Formula  Space group  System  Functional  Result
HfSSe  -  2D sheet  DFT (PBEsol)  electron affinity (EA) 5.09 eV
monoclinic ordered Hf1.5Zr1.5N2O3  Cm  +3% axial strain along [010] at fixed cross-section  HSE06@PBE  calculated E_gap 4.31 eV
tetragonal LaMgO4Sc  I4mm  -  r2SCAN meta-GGA  average electron effective mass 0.65 m₀
tetragonal AsCdPd5  P4/mmm  -  r2SCAN meta-GGA  density of electronic states g(E) within roughly 0.2 eV on either side of the Fermi level 0.319 states/eV per atom